Simulation summary

formula  space group  system  functional  remark  result
Mg₂Ag₂In  C2/c, No. 15  (010)-oriented surface, outermost layer Mg₂Ag₂, subsurface In  r2SCAN  -  work function 3.93 eV
K₂Si₂O₅  Cc, No. 9  electron trapped by its own lattice distortion  r2SCAN  no self-trapped carrier was found  trapping energy 0.00 eV